DFT results

- monoclinic Ti4W (P21/m, monoclinic): r2SCAN+SOC (remark: doubtful: it includes the strain energy of another functional's geometry) formation energy 0.06 eV/atom
- tetragonal Zr6C2N (110) surface (P42/mnm, tetragonal), 7.7 Å film: HISS computed band gap 0.00 eV
- tetragonal ZrS (P4/nmm, tetragonal): optB86b-vdW density of states within about 0.4 eV of the Fermi level 0.616 states/eV per atom
- tetragonal U2SbN2 (101) surface (I4/mmm, tetragonal), 7.3 Å film: HSE06 hybrid DFT ionization energy 2.57 eV
- orthorhombic MnTeMoO6 (P21212, orthorhombic), 2D sheet, 1 layer: HSE06 hybrid DFT (remark: not the ground state) largest spin moment on one atom 4.590 μB
- Fe4Pt3Ni5 (Pm), neutral Fe vacancy (next to 2 Fe, 6 Ni and 4 Pt), 24-atom cell, from the pure elements: PET-OMat-S (machine-learned potential) formation energy 1.55 eV
- orthorhombic In2HfO5 (Cmcm, orthorhombic): HSE06 hybrid DFT volume 14.2 Å³/atom
- Ca3Zn4 (Immm): HSE06 hybrid DFT bulk modulus 34 GPa
- monoclinic FePd4CoPt3 (Cm, monoclinic): EAM (force field) transverse speed of sound in a polycrystal 2.138 km/s, elastic Debye temperature 297.9 K
- orthorhombic Zr2CuGe4 (001) surface (Cmcm, orthorhombic), 9.4 Å film: r2SCAN meta-GGA density of states within about 0.2 eV of the Fermi level 0.456 states/eV per atom
- monoclinic BaAu3Si (C2/m, monoclinic), neutral missing Au atom (8-fold site), 30-atom cell: DFT (PBEsol) density of states within about 0.4 eV of the Fermi level 0.371 states/eV per atom
- monoclinic TlInSe (100) surface (C2/m, monoclinic), 16.2 Å film: r2SCAN meta-GGA surface energy 0.21 J/m2
- monoclinic BaWO4 (C2/c, monoclinic), Ni on the W site, 1 in 4: r2SCAN meta-GGA net spin moment of the cell 4 μB, largest spin moment on one atom 1.529 μB
- tetragonal Ta4CoP (P4/mcc, tetragonal), neutral missing Co atom, 24-atom cell, from the pure elements: DFT (PBEsol) formation energy 3.25 eV
- hexagonal CaY2Ag6 (P6/mmm, hexagonal): HSE06 hybrid DFT (remark: doubtful: it includes the strain energy of another functional's geometry) formation energy -0.24 eV/atom
- monoclinic YAu4 (110) surface (C2/m, monoclinic), 10.6 Å film: DFT (PBEsol) work function 4.77 eV